First-principles data

We ran DFT (r2SCAN) on the Mg-C pair (Mg on Cu's site and interstitial C) in Cu (Fm-3m) (108-site supercell, 2.12 Å apart, sharing 4 host neighbours, C beside 5 Cu) and found that its change in the relaxation volume on pairing is 0.5 Å³, its largest displacement of a host atom is 0.25 Å, its Bader charge of Mg is 1.55 e, its shortest Mg-Cu distance is 2.52 Å, its displacement of Mg off the lattice site is 0.15 Å and its Bader charge of C is -1.09 e.

When the reaction Al(acac)* + 2 F* → Al vacancy + AlF2(acac)(g) at a top Al atom (originally bonded to 5 F) on amorphous AlF₃ (a-AlF₃) (1.39 nm² supercell) is calculated with RPBE//r²SCAN+rVV10 (remark: not checked against measurements; one site of one small amorphous model), the desorption energy of the etch product is 1.47 eV.

When an O atom (bonded to 2 In and 1 Ga; 3.16 Å from the defect) at interstitial H (charge +1; as a hydroxyl; nearest metals Ga at 2.4 Å, Zn at 2.7 Å, In at 2.7 Å, Ga at 2.8 Å and In at 3.0 Å) in amorphous mixed oxide of indium, gallium and zinc in the atomic proportions 1:2:1 is calculated with DFT (r2SCAN) (remark: such values missed their lab check; a learned potential made the glass), the quadrupole coupling C_Q of ¹⁷O is 4.58 MHz and the field-gradient asymmetry η is 0.39.

We ran hybrid DFT (HSE06) on substitutional N at the O site in low-density amorphous InGaZnO₄ (ρ = 5.24 g/cm³) (at the oxygen site bound to gallium at 1.86 and 1.88 Å and to zinc at 2.04 Å before defect formation) (remark: a learned potential made the glass; not checked against measurements, and a related check on crystals missed; the RPA puts such levels lower in energy; one site in one model) and found that its transition level below conduction band (+1/-1) is 1.00 eV.